DFT results

Within vdW-DF3-opt2, ZnCo2O4 (Fd-3m) is found to have a formation energy from the elements of -1.41 eV/atom.
Within PBE, La<sub>3</sub>CuGeSe<sub>7</sub> (P6<sub>3</sub>, #173) is found to have a formation energy from the elements of -1.42 eV/atom.